| compound | symmetry | case | theory | remark | result |
|---|---|---|---|---|---|
| HZO | Pc, no. 7 | W-vacancy pair (WHf–VZr), polar orthorhombic phase, Hf and Zr in alternate (001) planes, charge -3, spin 1/2, about C1 symmetry, nucleus: Zr with 7 O at 2.03 to 2.26 Å, 3.75 Å from the atom with the most spin | DD-PBE0 on HSE06 geometries | not checked against measurements; the sign means little, as η is near 1 | CQ(⁹¹Zr) 32.5 MHz |
| cubic silicon | Fd-3m, no. 227 | substitutional Ti on the Si site at the 90° Shockley partial dislocation, Burgers vector 1/6⟨112⟩, line along ⟨110⟩, glide plane (111), core structure: glide set, with the single-period reconstruction, one defect per 15.4 Å of line | HSE06 on r2SCAN geometries | the same calculation in r2SCAN missed its lab check; the clean core has a lower form, which was corrected for | defect–dislocation interaction energy, attraction counted as positive, Fermi energy 0.1 eV above the valence band edge 1.46 eV; defect–dislocation interaction energy, attraction counted as positive, Fermi energy 0.98 eV above the valence band edge 1.48 eV |
| (111) surface of SrF2 | - | reaction Sr* + 2 F* + PEt3(g) → Sr vacancy + SrF2(PEt3)(g) at a top Sr atom (originally bonded to 7 F), surface unit cell of 1.29 nm² | rev-vdW-DF2//r2SCAN+rVV10 | not checked against measurements | net reaction energy per atom removed 5.43 eV |
| O vacancy with added H and OH near the interface of HfO2/SiO2 on Si(001) | - | a-SiO2 region, 0.1 Å from interface 1 (top face of Si(001) facing SiO2) | HSE06 | one site in one model | integrated spin density in charge state +1 1 μ_B; largest atomic Hirshfeld spin population, on Si, charge state +1 0.43 μ_B |
| tetragonal MgZnSe2 | P-4m2, no. 115 | Pd replacing Mg (PdMg), atomically ordered alloy | HSE06 | - | shortest Pd–Se separation, defect charge +1 2.47 Å; Pd off-site displacement, q = +1 0.01 Å; shortest Pd–Se separation, defect charge 0 2.50 Å; Pd off-site displacement, q = 0 0.07 Å |
| Mg at the Σ5 (210)[001] symmetric tilt grain boundary in bcc W | - | 1.11 solute atoms per nm² | RPBE | the same calculation in r2SCAN missed its lab check | E_seg at the most stable site (reference: most stable site in bulk W, negative = bound) -0.80 eV |
| amorphous InGaO_x (In/Ga = 1/5) | - | O atom (bonded to 3 Ga; 2.33 Å from the defect) at an O vacancy holding one H (charge -1; as H on metal; the missing O was bonded to 4 Ga; nearest metals Ga at 1.4 Å, Ga at 1.8 Å, Ga at 2.3 Å, Ga at 2.5 Å and Ga at 3.3 Å) | HSE06 on r2SCAN geometries | such values missed their lab check; a learned potential made the glass; it may ionize in a larger cell; metals trap two of the electrons, and in HSE06 such forms are almost never as stable as charge +1; the sign means little, as η is near 1 | oxygen-17 quadrupolar coupling C_Q -5.60 MHz |
| gas-phase dissociative electron attachment e⁻ + ScCl2(OiPr) → ScCl(OiPr) + Cl⁻ | - | - | CCSD(T)//ωB97X-D3(BJ) | not checked against measurements | thermochemical reaction threshold ΔE(0 K) 1.79 eV |
| interstitial C atom close to the interface between Al2O3 and 4H-SiC(0001) | - | 2.8 Å into the amorphous Al2O3 from interface 1, the Si face, (0001), of 4H-SiC against Al2O3, bonded to 1 Al + 2 O at charge +2, bonded to 2 Al + 1 H + 1 O at charge -2 | TASK | one site in one model; a metastable level in HSE06; its rebonding leaves an atom further out short of a bond; the defect moves or rebonds away from this site; the same calculation in HSE06 missed its lab check | position of the +1/0 charge transition level relative to the valence-band maximum of 4H-SiC 0.53 eV |
| dissociation step SiH3CH3(a) → CH3(a) + SiH3(a) on the Si-terminated Mo3Si(110) slab with extra Si preadsorbed at an areal density of 8.9 nm⁻² | - | 1.35 nm² surface supercell | optB88-vdW//rev-vdW-DF2 | the same calculation in rev-vdW-DF2 missed its lab check on clean surfaces' barriers; the surface itself rearranges; it binds differently on the clean surface | ΔETS relative to the clean surface (gas-phase reference for both) 1.37 eV |
| Rh(CH2CHCH2)2 on Rh(100) | - | - | RPBE//rev-vdW-DF2 | the same calculation in rev-vdW-DF2 missed its lab check | formation energy w.r.t. Rh(s) + CH4(g) + H2(g) 6.41 eV |
| Ga2O3 with an amorphous structure | - | O atom (neighbours Ga at 1.78 Å (which has 3 O), Ga at 1.92 Å (5 O), Ga at 1.94 Å (5 O); 3.02 Å from the defect) at an O vacancy with one H 2.1 Å away (charge 0; as H on metal; the missing O was bonded to 3 Ga; the metals nearest to the vacant site are Ga at 1.1 Å, Ga at 1.8 Å, Ga at 3.0 Å, Ga at 3.5 Å and Ga at 3.7 Å) | HSE06 on r2SCAN geometries | a learned potential made the glass; this form is never the stable one in HSE06 | local s spin magnetization inside the PAW sphere 0.005 electrons; l = 1 projected spin population in the atom's PAW augmentation sphere 0.064 electrons |